DFT results

compound & system & functional & remark & result \\
\hline
low-cristobalite SiO2(101) carrying 4.9 single (Q³) SiOH groups per 100 Å² & reaction O-Si(OEt)3* + NH2 → O-Si(OEt)2(OCHMe)* + NH3 (hydrogen abstraction by a radical; following O-H* + Si(OEt)4 → O-Si(OEt)3* + EtOH; the grafted Si is bonded to one O of the surface), cell area 1.63 nm² & rev-vdW-DF2//r2SCAN+rVV10 & not checked against measurements; no other adsorption site was searched & adsorption energy before reaction (negative if bound) -0.17 eV \\
clean Ge(111)-2×2 adatom surface & reaction B(CH3)3(g) → B(CH3)2* + CH3* (dissociative adsorption; B(CH3)2 goes to the Ge rest atom and CH3 to the Ge adatom) at an adatom and the nearest rest atom (bare Ge and bare Ge), 1.66 nm² supercell & r2SCAN+rVV10 & not checked against measurements & adsorption energy before reaction (negative if bound) -0.45 eV; reaction energy (from the separated reactants to the product) -0.63 eV; reaction energy (from the separated reactants to the product, at the best site found) -0.91 eV \\